First-principles data

crystal & system & theory & remark & result \\
\hline
Br/4H-SiC(11$\bar{2}$0) at 3.7 Br per nm², starting from the bare surface & reaction HBr(g) → Br(surface) + 1/2 H2(g), 1.07 nm² slab cell & rev-vdW-DF2//r²SCAN+rVV10 & r2SCAN+rVV10 missed its lab check on metals & ΔE$_{r}$ averaged over coverage from 0 to this value -1.29 eV \\
initially bare Si(111), with adatoms and rest atoms (2×2), after adsorbing 1.3 Br per nm² & reaction Br(g) → Br(surface), 1.53 nm² cell & RPBE//r²SCAN+rVV10 & r2SCAN+rVV10 missed its lab check on metals & ΔE$_{r}$ averaged over coverage from 0 to this value -3.02 eV \\
initially bare Ru(10-10), after adsorbing 6.5 I per nm² & reaction I(g) → I(surface), 0.92 nm² cell & rev-vdW-DF2//r²SCAN+rVV10 & r2SCAN+rVV10 missed its lab check; its electronic state is in doubt; r2SCAN+rVV10's magnetism here may be an artefact & ΔE$_{r}$ averaged over coverage from 0 to this value -3.41 eV \\
O/Si$_{0.5}$Ge$_{0.5}$(100)-p(2×2) (buckled dimers) at 0.8 O nm⁻², from the clean surface & reaction O(g) → O(surface), 1.23 nm² slab cell & r²SCAN+rVV10 & this method missed its lab check on metals; a rebuilt layer, which a real surface needn't reach; one random arrangement of the alloy & ΔE$_{r}$ averaged over coverage from 0 to this value -6.67 eV \\
half-monolayer (2×1)-O structure on W(110), with O in threefold-coordinated hollows, after adsorbing Cl at an areal density of 10.6 × 10¹⁴ cm⁻² & reaction HCl(g) → Cl(surface) + 1/2 H2(g), 1.13 nm² slab cell & r²SCAN+rVV10 & this method missed its lab check; a rebuilt layer, which a real surface needn't reach & ΔE$_{r}$ averaged over coverage from 0 to this value -0.80 eV \\
initially bare Ta(110), after adsorbing 26.1 O per nm² & reaction O(g) → O(surface), 0.92 nm² cell & RPBE//r²SCAN+rVV10 & r2SCAN+rVV10 missed its lab check; a rebuilt layer, which a real surface needn't reach & ΔE$_{r}$ averaged over coverage from 0 to this value -6.80 eV \\
initially adsorbate-free CoSi$_{2}$(111) with an outermost Si-Co-Si trilayer, bearing 3.6 adsorbed F atoms per nm² & reaction HF(g) → F(surface) + 1/2 H2(g), 1.10 nm² slab cell & RPBE//r²SCAN+rVV10 & not checked against measurements & ΔE$_{r}$ averaged over coverage from 0 to this value -0.97 eV \\
ZrN(100) surface carrying 9.5 adsorbed sulfur atoms per nm², with no adsorbates beforehand & reaction 1/2 S2(g) → S(surface), 0.84 nm² slab cell & rev-vdW-DF2//r²SCAN+rVV10 & not checked against measurements; a rebuilt layer, which a real surface needn't reach; the slab may be too thin & ΔE$_{r}$ averaged over coverage from 0 to this value -2.06 eV; average ΔE of reaction over the coverage range from 7.2 per nm² to the present coverage -1.56 eV \\
initially bare amorphous InGaZnO4, after adsorbing 3.4 HF per nm² & reaction HF(g) → HF(surface, split or whole), 1.16 nm² cell & RPBE//r²SCAN+rVV10 & not checked against measurements; a rebuilt layer, which a real surface needn't reach; one patch of a glass that a learned potential made & ΔE$_{r}$ averaged over coverage from 0 to this value -1.31 eV; average ΔE of reaction over the coverage range from 1.7 per nm² to the present coverage -1.46 eV \\
initially clean cubic TaN(100) with 2.6 nm⁻² of N replaced, each by 3 Cl & reaction N(surface) + 3 HCl(g) → 3 Cl(surface) + NH3(g), 0.77 nm² slab cell & r²SCAN+rVV10 & not checked against measurements; r2SCAN+rVV10's magnetism here may be an artefact; the starting surface has a lower form & average ΔE of reaction over the coverage range from 1.3 per nm² to the present coverage -4.48 eV \\
AlN(10-10), with one OH on each top Al and one H on each top N, after replacing 2.2 OH per nm² by Br & reaction OH(surface) + HBr(g) → Br(surface) + H2O(g), 0.93 nm² cell & HSE06//r²SCAN+rVV10 & not checked against measurements; the starting surface has a lower form & ΔE$_{r}$ averaged over coverage from 0 to this value -0.11 eV; average ΔE of reaction over the coverage range from 1.1 per nm² to the present coverage -0.07 eV \\
initially unpassivated aluminum (100) surface with nitrogen adsorbed to an areal density of 9.4 atoms/nm² & reaction N(g) → N(surface), 1.27 nm² slab cell & rev-vdW-DF2//r²SCAN+rVV10 & r2SCAN+rVV10 missed its lab check; a rebuilt layer, which a real surface needn't reach & ΔE$_{r}$ averaged over coverage from 0 to this value -7.16 eV \\
initially bare HfO$_{2}$($\bar{1}$11) (monoclinic phase) + 6.9 HBr/nm² adsorbed & reaction HBr(g) → HBr(surface, split or whole), 1.31 nm² slab cell & rev-vdW-DF2//r²SCAN+rVV10 & not checked against measurements; a rebuilt layer, which a real surface needn't reach & average ΔE of reaction over the coverage range from 5.3 per nm² to the present coverage -0.37 eV \\
initially bare diamond(100), with symmetric dimers (2×1), after adsorbing 11.9 Cl per nm² & reaction Cl(g) → Cl(surface), 1.01 nm² cell & HSE06//r²SCAN+rVV10 & r2SCAN+rVV10 missed its lab check on metals; r2SCAN+rVV10's magnetism here may be an artefact & ΔE$_{r}$ averaged over coverage from 0 to this value -2.50 eV \\
initially bare Mo(100), after adsorbing 10.1 Br per nm² & reaction Br(g) → Br(surface), 0.79 nm² cell & rev-vdW-DF2//r²SCAN+rVV10 & r2SCAN+rVV10 missed its lab check; r2SCAN+rVV10's magnetism here may be an artefact & ΔE$_{r}$ averaged over coverage from 0 to this value -3.66 eV \\
F-modified monoclinic ZrO$_{2}$(001) carrying 7.5 bridging F per nm², after each of 5.6 O per nm² was replaced by 2 F & reaction O(surface) + 2 HF(g) → 2 F(surface) + H2O(g), 1.07 nm² slab cell & rev-vdW-DF2//r²SCAN+rVV10 & not checked against measurements & ΔE$_{r}$ averaged over coverage from 0 to this value -1.32 eV; average ΔE of reaction over the coverage range from 3.7 per nm² to the present coverage -0.92 eV \\
GaAs(110) surface carrying 8.9 adsorbed hydrogen atoms per nm², with no adsorbates beforehand & reaction H(g) → H(surface), 1.35 nm² slab cell & r²SCAN+rVV10 & this method missed its lab check on metals & ΔE$_{r}$ averaged over coverage from 0 to this value -2.52 eV \\
InP(110) surface carrying 16.3 adsorbed oxygen atoms per nm², with no adsorbates beforehand & reaction H2O(g) → O(surface) + H2(g), 1.47 nm² slab cell & RPBE//r²SCAN+rVV10 & r2SCAN+rVV10 missed its lab check on metals; a rebuilt layer, which a real surface needn't reach & ΔE$_{r}$ averaged over coverage from 0 to this value -0.19 eV \\
initially pristine α-Al$_{2}$O$_{3}$(1$\bar{1}$02) after substitution of 2 Br for each of 0.8 O atoms per nm² & reaction O(surface) + 2 HBr(g) → 2 Br(surface) + H2O(g), 1.22 nm² slab cell & HSE06//r²SCAN+rVV10 & not checked against measurements & ΔE$_{r}$ averaged over coverage from 0 to this value -0.87 eV \\
initially bare Y$_{2}$O$_{3}$(111) slab in the bixbyite structure with 3.1 O/nm² removed and 2 Br added in place of each & reaction O(surface) + 2 HBr(g) → 2 Br(surface) + H2O(g), 1.94 nm² slab cell & (RPA+rSE)@PBEsol//r²SCAN+rVV10 & not checked against measurements; a rebuilt layer, which a real surface needn't reach; rSE may overbind here & ΔE$_{r}$ averaged over coverage from 0 to this value -3.05 eV \\
initially unpassivated palladium (111) surface with chlorine adsorbed to an areal density of 7.6 atoms/nm² & reaction 1/2 Cl2(g) → Cl(surface), 0.79 nm² slab cell & r²SCAN+rVV10 & this method missed its lab check; its electronic state is in doubt; r2SCAN+rVV10's magnetism here may be an artefact & ΔE$_{r}$ averaged over coverage from 0 to this value -1.70 eV; average ΔE of reaction over the coverage range from 5.1 per nm² to the present coverage -0.98 eV \\
initially unpassivated rhodium (111) surface with iodine adsorbed to an areal density of 1.3 atoms/nm² & reaction I(g) → I(surface), 0.75 nm² slab cell & r²SCAN+rVV10 & this method missed its lab check; its electronic state is in doubt; r2SCAN+rVV10's magnetism here may be an artefact & ΔE$_{r}$ averaged over coverage from 0 to this value -3.56 eV \\
initially unpassivated niobium (110) surface with sulfur adsorbed to an areal density of 1.1 atoms/nm² & reaction 1/2 S2(g) → S(surface), 0.92 nm² slab cell & r²SCAN+rVV10 & this method missed its lab check & ΔE$_{r}$ averaged over coverage from 0 to this value -4.43 eV \\
m-WO$_{3}$(001), clean before modification, with 2.8 O nm⁻² converted to 2 Cl each & reaction O(surface) + 2 HCl(g) → 2 Cl(surface) + H2O(g), 1.08 nm² slab cell & HSE06//r²SCAN+rVV10 & not checked against measurements & ΔE$_{r}$ averaged over coverage from 0 to this value -0.11 eV; average ΔE of reaction over the coverage range from 1.8 per nm² to the present coverage -0.10 eV \\